DFT results

compound & space group & method & average E_des (full H2 desorption) [eV per molecule] & theoretical gravimetric H2 release capacity [%] \\
\hline
beta-H3KSi & Pnma, #62 & DFT (r2SCAN) & 0.57 & 4.31 \\